Calculated properties

Formula  Case  Theory  Remark  Result
amorphous In-Ga oxide (In:Ga = 1:2)  O atom (bonded to 2 In and 1 Ga; 3.53 Å from the defect) at an O vacancy (charge 0; the missing O was bonded to 4 In; nearest metals In at 1.9 Å, In at 2.1 Å, In at 2.2 Å, Ga at 3.3 Å and In at 3.6 Å)  DFT (r2SCAN)  such values missed their lab check; a learned potential made the glass  ¹⁷O quadrupole coupling constant (C_Q) 5.92 MHz; η (EFG) 0.83
GaN  nickel interstitial (Ni_i), q = +2, S = 2/2, n_def = 1×10²⁰ cm⁻³, without phonon–carrier scattering, orientational average  HSE06 (partly with r²SCAN force constants) + T-matrix and Boltzmann transport  the same calculation in r2SCAN missed its lab check on dopants that give free carriers; the defect's scattering is probably a little low; leaves out scattering by the defect's spin or reorientation  lattice thermal conductivity suppression (1 − κ_L/κ_L,0) at 300 K 48 %; additional thermal resistivity at 300 K 3.9 m K/kW